Calculated properties

When hexagonal Ca-Ni compound CaNi (space group P6$_{3}$/mmc) is calculated with r2SCAN+rVV10, the volume is 24.3 Å³ per atom.